Computed values

* beta-InGaO3: PBEsol shortest distance from O to its first shell of neighbours 1.830 Å, longest distance from O to its first shell of neighbours 1.874 Å
* ScBiO3 [Cc]: PBEsol shortest distance from O to its first shell of neighbours 2.069 Å, longest distance from O to its first shell of neighbours 2.452 Å
* Al2TaNbO8 [Cm]: PBE shortest distance from O to its first shell of neighbours 1.801 Å, longest distance from O to its first shell of neighbours 2.198 Å
* ferberite (FeWO4): PBE shortest distance from O to its first shell of neighbours 1.827 Å, longest distance from O to its first shell of neighbours 2.133 Å
* y-Y2Si2O7: PBEsol shortest distance from O to its first shell of neighbours 1.613 Å, longest distance from O to its first shell of neighbours 1.690 Å
* TiV3O8 [P2/m]: r2SCAN shortest distance from O to its first shell of neighbours 1.882 Å, longest distance from O to its first shell of neighbours 2.004 Å
* LiOH [R3m], uniaxially strained by -4.5% along [0001]: PBEsol (remark: doubtful) shortest distance from O to its first shell of neighbours 0.982 Å, longest distance from O to its first shell of neighbours 0.982 Å
* B-type Sc2O3: PBEsol shortest distance from O to its first shell of neighbours 2.032 Å, longest distance from O to its first shell of neighbours 2.505 Å
* HfMoO5 [C2]: PBEsol shortest distance from O to its first shell of neighbours 1.754 Å, longest distance from O to its first shell of neighbours 2.191 Å
* Ag2ZnO2 [P2_1/c]: PBE shortest distance from O to its first shell of neighbours 1.955 Å, longest distance from O to its first shell of neighbours 2.249 Å
* Na2H8AsPO10 [Pm]: r2SCAN shortest distance from O to its first shell of neighbours 0.978 Å, longest distance from O to its first shell of neighbours 1.901 Å
* CrPtO2 [C2/m]: PBEsol shortest distance from O to its first shell of neighbours 1.953 Å, longest distance from O to its first shell of neighbours 2.002 Å
* Ba3ZrTi2O9 [P4mm], biaxially strained by +2% in the (001) plane: PBEsol (remark: doubtful) shortest distance from O to its first shell of neighbours 1.915 Å
* TiSe2O6 [P2_1/c]: PBEsol shortest distance from O to its first shell of neighbours 1.709 Å, longest distance from O to its first shell of neighbours 1.920 Å
* PdCrO2 [C2/m]: PBEsol shortest distance from O to its first shell of neighbours 1.953 Å, longest distance from O to its first shell of neighbours 1.998 Å
* TiV2NbO8 [C2/m]: PBE shortest distance from O to its first shell of neighbours 1.958 Å, longest distance from O to its first shell of neighbours 2.014 Å
* WMoO6 [P2_1/m]: rev-vdW-DF2 shortest distance from O to its first shell of neighbours 1.683 Å, longest distance from O to its first shell of neighbours 2.033 Å
* BaSrO20 [P422], uniaxially strained by +2% along [110]: PBE+D3(BJ) (remark: doubtful) shortest distance from O to its first shell of neighbours 1.232 Å
* MgZn4O5 [Cm]: PBE shortest distance from O to its first shell of neighbours 1.981 Å, longest distance from O to its first shell of neighbours 2.010 Å
* M'-type GdTaO4: PBEsol shortest distance from O to its first shell of neighbours 1.877 Å, longest distance from O to its first shell of neighbours 1.988 Å
* TaNbSb2O10 [Pm]: PBEsol shortest distance from O to its first shell of neighbours 1.850 Å, longest distance from O to its first shell of neighbours 2.213 Å
* Nb2O5 [P2_1/m]: PBE+D3(BJ) shortest distance from O to its first shell of neighbours 1.717 Å, longest distance from O to its first shell of neighbours 2.197 Å
* beta-K2CO3: r2SCAN shortest distance from O to its first shell of neighbours 1.297 Å, longest distance from O to its first shell of neighbours 1.297 Å
* Ta2SbVO10 [Pm]: LDA shortest distance from O to its first shell of neighbours 1.757 Å, longest distance from O to its first shell of neighbours 2.165 Å
* Pb2TeSeO6 [Pm]: PBEsol shortest distance from O to its first shell of neighbours 1.704 Å
* Sc2TaNbO8 [P2]: r2SCAN shortest distance from O to its first shell of neighbours 1.878 Å, longest distance from O to its first shell of neighbours 2.200 Å
* HfTiGe2O8 [Pm]: PBEsol shortest distance from O to its first shell of neighbours 1.746 Å, longest distance from O to its first shell of neighbours 2.372 Å
* SnGeSi6O16 [C2]: PBEsol shortest distance from O to its first shell of neighbours 1.629 Å, longest distance from O to its first shell of neighbours 1.768 Å
* Li3Cu4NbO8 [C2/m]: PBEsol shortest distance from O to its first shell of neighbours 1.947 Å, longest distance from O to its first shell of neighbours 2.185 Å
* TiSiO4 [P2]: PBEsol shortest distance from O to its first shell of neighbours 1.624 Å, longest distance from O to its first shell of neighbours 1.811 Å
* SiO2 [Cc]: PBE shortest distance from O to its first shell of neighbours 1.617 Å, longest distance from O to its first shell of neighbours 1.627 Å
* monoclinic HfO2 [P21/c]: PBE shortest distance from O to its first shell of neighbours 2.052 Å, longest distance from O to its first shell of neighbours 2.271 Å